formula, symmetry, system, theory, remark, result
In2 Mg1 O4, P21/m, -, r2SCAN, -, static relative permittivity 9.6
MgTlAsCl6, P312, -, LDA, -, bulk modulus B_0 23 GPa
Ca1 Cd1 Si1, P63/mmc, -, PET-OMat-S (machine-learned potential), -, elastic stiffness coefficient c44 43.73 GPa; isotropic Poisson ratio (VRH) 0.179; longitudinal sound velocity v_l (polycrystalline) 4.832 km/s; aggregate shear-wave velocity V_S 3.020 km/s; Debye temperature (elastic) 346.1 K
Pb4 S6 Se1 Te1, R3m, -, PET-OMat-S (machine-learned potential), -, lowest ω_opt(Γ) (< 0 if imaginary) 20.70 cm^-1
Al1 As3 Ga4 N2, C2, under 16 GPa pressure, PBEsol+D3(BJ), -, average volume per atom 15.2 A^3/atom
Cl3 Cs1 I2 Rb4, Immm, -, HSE12s, -, theoretical E_gap 4.99 eV
AgYSSe, R3m, -, PBEsol, -, conduction-band effective mass 1.03 m₀
Ba4 Cd1 Mg1, P4/mmm, -, HISS, -, theoretical E_gap 0.00 eV
Al2 Se1 Te1, R3m, -, rev-vdW-DF2, -, theoretical E_gap 1.04 eV
Al10 Ti1 W1, P312, -, SG4, -, density of states within about 0.4 eV of the Fermi energy 0.510 states/eV per atom
Ag1 Cl6 Cs1 Sn1, P312, -, HSE06, -, theoretical E_gap 3.33 eV
Bi1 Cd1 Li2 Mg1 Sb1, Pmm2, -, HSE06, -, average volume per atom 25.4 A^3/atom
Br1 I3 Rb2 Sn1, Immm, -, r2SCAN+D3(BJ)-ATM, -, conduction-band effective mass 0.13 m₀
Au1 Cl1 O2 Sr2, R-3m, -, HSE06, -, theoretical E_gap 3.90 eV
Li2HfBr6, P-31m, -, LDA, -, elastic stiffness coefficient c13 8.76 GPa; elastic stiffness coefficient c33 36.60 GPa; elastic stiffness coefficient c44 8.44 GPa; isotropic Poisson ratio (VRH) 0.252
Au2 Ba1 Ca1 P2, P-3m1, -, PBEsol, without LO-TO splitting, highest optical phonon frequency at Γ 236 cm^-1
Hf1 Ir9 Ti2, P-3m1, -, rSCAN, doubtful: it includes the strain energy of another functional's geometry, formation energy from the elements -0.81 eV atom⁻¹
Al9 Nb2 Ti1, Fmmm, -, PBEsol, -, formation energy from the elements -0.42 eV atom⁻¹
Cu5Ag, P-6m2, -, HSE06, -, theoretical E_gap 0.00 eV
Cl1 Co1 O6 Sr1, P312, -, PET-OMat-S (machine-learned potential), -, average volume per atom 12.0 A^3/atom
Mg6 Se1 Te5, R3, ε_biax = +3% in the (10-10) plane, PBEsol, -, theoretical smallest direct gap 1.874 eV
Ge1 Lu3 Se2, Immm, -, HSE06, -, bulk modulus B_0 79 GPa
Ag2 Bi1 Cl6 Tl1, R3, ε_biax = +3% in the (0001) plane, r2SCAN, -, average volume per atom 28.7 A^3/atom
K1 Mn1 Se2, I-4m2, -, PBEsol, -, total magnetic moment per atom 1.00 Bohr magnetons per atom